C4Cs2KPt2Rb (space group Cm) was studied in HSE06, where its mixing energy relative to CsRbPtC2 and CsKPtC2 in the P3m1 structure equals -0.018 meV/atom.

Within PBEsol, MnP-type WP (space group Pnma) (+1% biaxial strain in the (010) plane) is found to have a lowest optical phonon frequency at Γ (imaginary shown as negative) of 121.5 1/cm.

Al4As3Sb (space group P2_1) was studied in HSE06, where its theoretical minimum direct band gap equals 0.668 eV.

Rb2NaCaF6 (space group Fm-3m) (at 6 GPa) was studied in r2SCAN (remark: without LO-TO splitting), where its highest-frequency Γ mode without LO–TO splitting equals 498 1/cm.

In3Bi2 (space group P-3m1) was studied in HSE03, where its lowest optical phonon frequency at Γ (imaginary shown as negative) equals 37.39 1/cm.

SnGe2SiSe8 (space group P-4) was studied in HSE06, where its theoretical minimum direct band gap equals 2.381 eV.

CuAgTe4O10 (space group P-1) was studied in HLE16, where its theoretical E_g equals 0.0 eV.

Within PBEsol, rock-salt ZrC (space group Fm-3m) (+3% biaxial strain in the (110) plane, other dimensions held) is found to have a lowest optical phonon frequency at Γ (imaginary shown as negative) of 360.1 1/cm.

Within LDA, Pd2ScZn2 (space group C2/m) is found to have an average volume per atom of 15 Å3/atom.

Within HSE06, CsHgNaSe2 (space group I-4m2) (keeping the CsNaHgTe2 lattice) (remark: without LO-TO splitting) is found to have a highest-frequency Γ mode without LO–TO splitting of 203 1/cm.

Within PET-OMAD-S (machine-learned potential), Al6AsP2Sb3 (space group P3m1) (remark: without LO-TO splitting) is found to have a highest-frequency Γ mode without LO–TO splitting of 416 1/cm.

Mo4NbW (space group Cmmm) was studied in SevenNet-l3i5 (machine-learned potential), where its Hill-averaged shear modulus G_H equals 50.90 GPa, its E_Hill equals 143.2 GPa, its ν_H equals 0.407, its polycrystalline longitudinal elastic wave velocity v_l equals 5.379 km/s, its transverse acoustic velocity v_T in polycrystalline form equals 2.130 km/s and its Debye temperature (elastic) equals 283.4 K.

Within HSE06, LiNO3 (space group R32) is found to have an average volume per atom of 10 Å3/atom.

AsB3N2 (space group I-4m2) ([110] axis strained uniaxially by +0.75%) was studied in GFN1-xTB (tight binding), where its strain energy E_s equals 0.597 meV/atom and its longitudinal stress in uniaxial tension (+) or compression (−) equals 3.096 GPa.

Sr2In2PAs (space group P-6m2) (on the lattice of Sr2Au2PAs) was studied in HSE12+SOC, where its density of electronic states g(E) within roughly 0.2 eV on either side of the Fermi level equals 0.385 states/eV per atom.

SrLaAuSTe2 (space group Cmcm) was studied in PBEsol (remark: doubtful), where its ε(0) equals 18.

Within r2SCAN, Fe4HfTi (space group F-43m) (remark: doubtful) is found to have an average volume per atom of 14 Å3/atom.

Ta2NbC3 (space group Amm2) was studied in HSE06, where its theoretical E_g equals 0.0 eV.

Ba2CaSrTe4 (space group Cmmm) was studied in SevenNet-0 (machine-learned potential), where its transverse acoustic velocity v_T in polycrystalline form equals 1.599 km/s and its Debye temperature (elastic) equals 155.9 K.

Within rVV10, SSeTe2Ti2 (space group P3m1) is found to have a density of electronic states g(E) within roughly 0.2 eV on either side of the Fermi level of 0.435 states/eV per atom, a Hill-averaged shear modulus G_H of 17.68 GPa, an E_Hill of 45.07 GPa, a C11 of 89.19 GPa, a C12 of 25.37 GPa and a C13 of 14.62 GPa.

Within r2SCAN, GaAlAsSb (space group R3m) (-3% biaxial strain in the (0001) plane, other dimensions held) is found to have a strain energy E_s of 23.51 meV/atom and an average in-plane stress (σ_xx + σ_yy)/2 (tensile > 0) of -5.072 GPa.

Within r2SCAN+SOC, CGaHf2 (space group R3m) is found to have a density of electronic states g(E) within roughly 0.2 eV on either side of the Fermi level of 0.243 states/eV per atom, a Fermi velocity averaged over the Fermi surface of 6.386 10⁵ m/s and a structural energy difference relative to the P63/mmc form of 37.14 meV/atom.

Within PBEsol, GaPtTa (space group F-43m) (remark: without LO-TO splitting) is found to have a highest-frequency Γ mode without LO–TO splitting of 202 1/cm.

Within WC, AlAs2In3Sb2 (space group P3m1) is found to have a theoretical E_g of 0.0 eV.